First-principles data

diamond cubic Si, Te_Si-S_Si associate, charge +1, spin 1/2, about Cs symmetry, nucleus: Te with 3 Si at 2.56 to 2.57 Å, part of the defect, 4.04 Å from the atom with the most spin
functional: PBEsol on HSE06 geometries
remark: probably depends on the cell's size; sensitive to the k-mesh; the isotropic part lacks core polarization; in a test radical the isotropic part was over 25% off the all-electron value
A_iso(¹²⁵Te): -653 MHz
anisotropic ¹²⁵Te hyperfine constant b (A∥ = a + 2b): -3.63 MHz

monoclinic HfO2, point defect Te_O, charge -1, spin 1/2, on the O site with 3 Hf at a mean 2.08 Å, about C1 symmetry, nucleus: Te with 4 Hf at 2.58 to 2.91 Å and 4 O at 2.68 to 2.95 Å, part of the defect, 2.58 Å from the atom with the most spin
functional: HSE06
remark: the isotropic part lacks core polarization; in a test radical the isotropic part was over 25% off the all-electron value
A_iso(¹²⁵Te): 85.2 MHz
anisotropic ¹²⁵Te hyperfine constant b (A∥ = a + 2b): 4.91 MHz